Simulation summary

At the r2SCAN meta-GGA level, ZnTe (P63mc, #186) (at 4 GPa) shows a lowest optical phonon at the zone centre (negative if imaginary) of 25.95 cm⁻¹.

At the MEAM (force field) level, B1 NbC (+2.25% uniaxial strain along [111], other dimensions held) shows a lowest optical phonon at the zone centre (negative if imaginary) of 507.1 cm⁻¹.

At the MACE-MPA-0 (machine-learned potential) level, MoScN3 (Ama2, #40) (+3% biaxial strain in the (100) plane) shows a lowest optical phonon at the zone centre (negative if imaginary) of 55.63 cm⁻¹.

At the CHGNet 0.3.0 (machine-learned potential) level, NiCu2 (P-3m1) (+1.5% uniaxial strain along [11-20]) shows a lowest optical phonon at the zone centre (negative if imaginary) of 74.10 cm⁻¹.

At the CHGNet 0.3.0 (machine-learned potential) level, TiFe2Co2Au (Imm2) (-1% biaxial strain in the (001) plane) shows a lowest optical phonon at the zone centre (negative if imaginary) of -76.76 cm⁻¹.

According to HSEsol+SOC, SnLa2BaO6 (R3, #146) (on the lattice of SrLa2SnO6) has a lowest optical phonon at the zone centre (negative if imaginary) of 104.4 cm⁻¹.

According to r2SCAN meta-GGA, Ga2La3 (I4/mmm, #139) (+1.5% biaxial strain in the (001) plane) has a lowest optical phonon at the zone centre (negative if imaginary) of 35.37 cm⁻¹.

According to PET-OMat-S (machine-learned potential), ordered ZnS0.5Te0.5 (P3m1, #156) (-2.4% biaxial strain in the (11-20) plane) has a lowest optical phonon at the zone centre (negative if imaginary) of 27.22 cm⁻¹.

At the DFT (PBEsol) level, BaMgSiSn2 (I-4m2, #119) (on the lattice of BaMgGaSn2) shows a lowest optical phonon at the zone centre (negative if imaginary) of 44.67 cm⁻¹.

According to PET-MAD-S 1.6 (machine-learned potential), Sn2YMg (P4/mmm, #123) has a lowest optical phonon at the zone centre (negative if imaginary) of 75.07 cm⁻¹.

At the r2SCAN meta-GGA level, YLiS2 (I41/amd, #141) (-1.6% biaxial strain in the (001) plane) shows a lowest optical phonon at the zone centre (negative if imaginary) of 82.10 cm⁻¹, a mean electronic relative permittivity of 5.467, a long-wavelength refractive index (mean over directions) of 2.338 and a birefringence (extraordinary less ordinary index) of -0.065.

At the r2SCAN meta-GGA level, HfSc3Ta4Ga4 (I4mm) shows a lowest optical phonon at the zone centre (negative if imaginary) of 58.18 cm⁻¹.

At the DFT (PBEsol) level, NbAlO4 (P2/c, #13) (+2% biaxial strain in the (100) plane) shows a lowest optical phonon at the zone centre (negative if imaginary) of 144.0 cm⁻¹, a mean electronic relative permittivity of 5.058 and a long-wavelength refractive index (mean over directions) of 2.249.

At the PET-OMat-S (machine-learned potential) level, Cd2OTe (I-42d, #122) shows a lowest optical phonon at the zone centre (negative if imaginary) of 41.33 cm⁻¹.

According to DFT (PBEsol), ordered Ta0.5Nb0.5CuSi2 (P4mm, #99) has a lowest optical phonon at the zone centre (negative if imaginary) of 121.8 cm⁻¹, a resistivity from phonons at 300 K (in the basal plane) of 29.09 μΩ cm, a resistivity from phonons at 300 K (along c) of 27.37 μΩ cm, an electron-phonon coupling constant λ of 0.144 and an electrons' mean free path at 300 K of 16.68 nm.

At the SevenNet-0 (machine-learned potential) level, ScIr2NiB (P4/mmm) shows a lowest optical phonon at the zone centre (negative if imaginary) of -72.27 cm⁻¹.

According to DFT (PBEsol), MgZnCuInS4 (I-4) has a lowest optical phonon at the zone centre (negative if imaginary) of 82.97 cm⁻¹.

At the HSE06 hybrid DFT level, AlGa2La4 (R-3m, #166) shows a lowest optical phonon at the zone centre (negative if imaginary) of 55.71 cm⁻¹.

At the HSE06 hybrid DFT level, ordered Sr1.5Ca0.5Li (P4/mmm, #123) shows a lowest optical phonon at the zone centre (negative if imaginary) of 44.48 cm⁻¹.

According to DFT (PBEsol), ScAlN2 (R-3m) (at 7.5 GPa) has a lowest optical phonon at the zone centre (negative if imaginary) of 234.3 cm⁻¹, a mean lattice thermal conductivity at 300 K of 36.77 W/(m K), a lattice thermal conductivity across the c axis at 300 K of 37.13 W/(m K), a lattice thermal conductivity along the c axis at 300 K of 36.06 W/(m K) and a mean lattice thermal conductivity at 300 K with a single isotope of each element of 36.78 W/(m K).

At the DFT (PBEsol) level, GaRe5 (Cmmm, #65) (-1.5% biaxial strain in the (100) plane) shows a lowest optical phonon at the zone centre (negative if imaginary) of 88.86 cm⁻¹.

According to HSE12, Sc2PN (P4/mmm, #123) (at 1.5 GPa) has a lowest optical phonon at the zone centre (negative if imaginary) of -205.5 cm⁻¹.

According to r2SCAN meta-GGA, La2AsTe (R-3m, #166) has a lowest optical phonon at the zone centre (negative if imaginary) of 97.48 cm⁻¹, a resistivity from phonons at 300 K (in the basal plane) of 26.32 μΩ cm, a resistivity from phonons at 300 K (along c) of 36.34 μΩ cm, an electron-phonon coupling constant λ of 0.270 and an electrons' mean free path at 300 K of 8.235 nm.

According to SevenNet-l3i5 (machine-learned potential), ordered Ga0.4Al0.6P0.6Sb0.4 (R3m, #160) (on the lattice of Ga2Al3P3As2) has a lowest optical phonon at the zone centre (negative if imaginary) of 28.97 cm⁻¹.